Simulation summary

anisotropic Eliashberg theory in r²SCAN gives orthorhombic Sr2Mg5Ag5 (space group Pmmm) a superconducting temperature by anisotropic Eliashberg theory in r2SCAN, with any correction for spin-orbit coupling of 0.0 K.
anisotropic Eliashberg theory in r²SCAN predicts that tetragonal CaMg4Ag2 (space group P4_2/mnm) has a superconducting temperature by anisotropic Eliashberg theory in r2SCAN, with any correction for spin-orbit coupling of 0.0 K.
anisotropic Eliashberg theory in r²SCAN predicts that Sc2Ni2Zn (space group P4/m) (spin-orbit: if heavy) has a superconducting temperature by anisotropic Eliashberg theory in r2SCAN, with any correction for spin-orbit coupling of 1.4 K.
anisotropic Eliashberg theory in r²SCAN gives CoIn3 (space group P42/mnm) a superconducting temperature by anisotropic Eliashberg theory in r2SCAN, with any correction for spin-orbit coupling of 0.0 K.
anisotropic Eliashberg theory in r²SCAN predicts that tetragonal ScCo2Si2 (space group I4/mmm) has a superconducting temperature by anisotropic Eliashberg theory in r2SCAN, with any correction for spin-orbit coupling of 0.0 K.
anisotropic Eliashberg theory in r²SCAN gives tetragonal YZr2N3 (space group I4/mmm) a superconducting temperature by anisotropic Eliashberg theory in r2SCAN, with any correction for spin-orbit coupling of 8.4 K.
anisotropic Eliashberg theory in r²SCAN predicts that cubic GaAl3 (space group Pm-3m) has a superconducting temperature by anisotropic Eliashberg theory in r2SCAN, with any correction for spin-orbit coupling of 2.0 K.
anisotropic Eliashberg theory in r²SCAN predicts that tetragonal La3In4Ge (space group I4/mcm) has a superconducting temperature by anisotropic Eliashberg theory in r2SCAN, with any correction for spin-orbit coupling of 3.0 K.
anisotropic Eliashberg theory in r²SCAN predicts that orthorhombic ZrRh (space group Cmcm) has a superconducting temperature by anisotropic Eliashberg theory in r2SCAN, with any correction for spin-orbit coupling of 1.7 K.
anisotropic Eliashberg theory in r²SCAN predicts that orthorhombic VMoB2 (space group Amm2) (spin-orbit: if heavy) has a superconducting temperature by anisotropic Eliashberg theory in r2SCAN, with any correction for spin-orbit coupling of 1.4 K.
anisotropic Eliashberg theory in r²SCAN gives orthorhombic Ho2Ga3Si (space group Pmm2) a superconducting temperature by anisotropic Eliashberg theory in r2SCAN, with any correction for spin-orbit coupling of 1.4 K.
anisotropic Eliashberg theory in r²SCAN predicts that tetragonal SrCu4P3 (space group P4/mmm) has a superconducting temperature by anisotropic Eliashberg theory in r2SCAN, with any correction for spin-orbit coupling of 0.0 K.
anisotropic Eliashberg theory in r²SCAN gives cubic ZrTi7N8 (space group Fm-3m) a superconducting temperature by anisotropic Eliashberg theory in r2SCAN, with any correction for spin-orbit coupling of 13.8 K.
anisotropic Eliashberg theory in r²SCAN gives EuGe2-type CaSi2 a superconducting temperature by anisotropic Eliashberg theory in r2SCAN, with any correction for spin-orbit coupling of 0.0 K.
anisotropic Eliashberg theory in r²SCAN gives orthorhombic Sr2Cu2In (space group Immm) a superconducting temperature by anisotropic Eliashberg theory in r2SCAN, with any correction for spin-orbit coupling of 0.0 K.